First-principles data

| Formula | Space group | Functional | Result |
|---|---|---|---|
| monoclinic Br8NpRbSn2 | #10 | r²SCAN+rVV10 | electron density of states mass 2.5 m_e; effective density of conduction states at 300 K 9.9e+19 per cm³; distance to the next conduction band of its spin 0.01 eV; distance to the conduction bottom of the other spin 0.04 eV; hole mass 6.7 m_e; hole density of states mass 3.7 m_e |
| monoclinic BiCuS3Sr | #11 | r²SCAN shifted to the HSE06 gap with spin–orbit coupling | calculated onset above band gap 0.30 eV; onset of direct absorption at 10 per μm 2.50 eV; direct absorption at 589 nm 3.4 per μm; efficiency of an ideal solar cell 0.5 μm thick by direct absorption 25.1 % |
| cubic AgPd2Y | #225 | r²SCAN | reflectance (450 nm) 39 %; reflectance (550 nm) 36 %; reflectance (633 nm) 39 %; reflectance (650 nm) 39 % |
| Al3C | R-3m | r²SCAN | volume 13.3 Å³/atom |
| V5B2As | I4/mcm | r²SCAN | permittivity at 633 nm (ε1) 1.2; permittivity at 633 nm (ε2) 24 |
| orthorhombic La4PtTe3 | #65 | HSE | calculated band gap 0.00 eV |
| orthorhombic CrMnSc | #24 | r²SCAN | elastic constant (C11) 103 GPa; elastic constant (C12) 49.6 GPa; elastic constant (C13) 34.7 GPa; elastic constant (C22) 92.8 GPa; elastic constant (C23) 29.7 GPa; elastic constant (C33) 140 GPa |
| tetragonal SbZn2Zr | #119 | r²SCAN | shear modulus 64.5 GPa; Young's modulus 159 GPa; Poisson ratio 0.24; density 7.69 g/cm³; hydrostatic bulk modulus 101 GPa; universal anisotropy index 0.64 |
| triclinic C26H32CaN2O14P2 | #2 | HSE | calculated band gap 3.58 eV |
| Sr6Mg7 | R-3m | r²SCAN | permittivity at 633 nm (ε1) -11; permittivity at 633 nm (ε2) 5.9 |
| triclinic C12H22Br2MgN10O6 | #2 | r²SCAN+rVV10 | energy of formation -0.43 eV/atom |
| trigonal BaO6PuTi | #163 | r²SCAN | site moments (Pu) 2.04 μB; site moments (O) -0.07 μB |